DFT results

## Y<sub>2</sub>Ir<sub>3</sub>Al (R-3m, #166)
r2SCAN meta-GGA results
bulk modulus: 172 GPa

## Ag<sub>6</sub>GeO<sub>4</sub>(SeO<sub>4</sub>) (I4<sub>1</sub>/amd, #141)
r2SCAN meta-GGA results
bulk modulus: 77 GPa

## Pr<sub>3</sub>CdN (Pm-3m, #221)
r2SCAN meta-GGA results
bulk modulus: 72 GPa

## OsSbTe (P2<sub>1</sub>/c, #14)
r²SCAN+rVV10 results
bulk modulus: 132 GPa

## La<sub>4</sub>YN<sub>5</sub> (I4/m, #87)
r2SCAN meta-GGA results
bulk modulus: 134 GPa

## Fe2CoAl (F-43m)
r2SCAN meta-GGA results
bulk modulus: 167 GPa

## La<sub>4</sub>Mg (I4/mmm, #139)
r²SCAN+rVV10 results
bulk modulus: 27 GPa

## Na<sub>3</sub>La<sub>9</sub>O<sub>3</sub>(BO<sub>3</sub>)<sub>8</sub> (P-62m, #189)
r2SCAN meta-GGA results
bulk modulus: 118 GPa

## La<sub>5</sub>PdSe<sub>4</sub> (I4/m, #87)
r2SCAN meta-GGA results
bulk modulus: 69 GPa

## Ba<sub>3</sub>VO<sub>6</sub> (Cmc2<sub>1</sub>, #36)
r2SCAN meta-GGA results
bulk modulus: 51 GPa

## rhombohedral LaOF (R-3m)
r2SCAN meta-GGA results
bulk modulus: 119 GPa

## CaIn<sub>2</sub> (P6<sub>3</sub>/mmc, #194)
r²SCAN+rVV10 results
bulk modulus: 48 GPa

## Co20Al3B6 (Fm-3m)
r2SCAN meta-GGA results
bulk modulus: 213 GPa

## TmAlSi (Cmcm)
r2SCAN meta-GGA results
bulk modulus: 99 GPa

## PtIn<sub>16</sub>Ga<sub>15</sub>Sb<sub>32</sub> (I-4m2, #119)
r²SCAN+rVV10 results
bulk modulus: 50 GPa

## dititanium carbide (Ti<sub>2</sub>C) (R-3m, #166)
r2SCAN meta-GGA results
bulk modulus: 143 GPa

## zinc-blende cadmium monosulfide
r2SCAN meta-GGA results
bulk modulus: 60 GPa
expt.: CdS (P63mc): bulk modulus = 62 GPa

## Zr<sub>2</sub>N<sub>2</sub>S (P6<sub>3</sub>/mmc, #194)
r²SCAN+rVV10 results
bulk modulus: 175 GPa

## CaAs<sub>2</sub>P (P-1, #2)
r²SCAN+rVV10 results
bulk modulus: 49 GPa

## BaGeSi (P2<sub>1</sub>3, #198)
r2SCAN meta-GGA results
bulk modulus: 51 GPa

## Li5Sn2Bi (I4/mmm)
r²SCAN+rVV10 results
bulk modulus: 36 GPa

## zirconium phosphite (Zr(HPO<sub>3</sub>)<sub>2</sub>) (P-3m1, #164)
r²SCAN+D4 results
bulk modulus: 41 GPa

## W<sub>11</sub>Al<sub>4</sub> (P-1, #2)
r2SCAN meta-GGA results
bulk modulus: 256 GPa

## BaPtSn3 (I4mm)
r²SCAN+rVV10 results
bulk modulus: 72 GPa

## HfPd<sub>5</sub> (Cmmm, #65)
r²SCAN+rVV10 results
bulk modulus: 195 GPa

## Nb<sub>3</sub>Sb (I-42m, #121)
r2SCAN meta-GGA results
bulk modulus: 169 GPa

## Sr<sub>16</sub>LaSc<sub>7</sub>W<sub>8</sub>O<sub>48</sub> (P-1, #2)
r²SCAN+U results
bulk modulus: 157 GPa

## ScZr2Sn (Cmcm)
r2SCAN meta-GGA results
bulk modulus: 92 GPa

## NaRh4As3 (P4/mmm)
r2SCAN meta-GGA results
bulk modulus: 122 GPa

## SbAsTeSe<sub>2</sub> (R3m, #160)
r²SCAN+rVV10 results
bulk modulus: 37 GPa

## LuRh<sub>2</sub>Tl (Fm-3m, #225)
r2SCAN meta-GGA results
bulk modulus: 150 GPa

## Ga<sub>4</sub>V<sub>2</sub>O<sub>9</sub> (C2/m, #12)
r²SCAN+U results
bulk modulus: 180 GPa